{"formula": "zirconium palladium silicide (Zr3PdSi3)", "sg": "C2/m", "xc": "r²SCAN", "average distance from the Pd site to its 4 nearest neighbors [angstrom]": 2.445}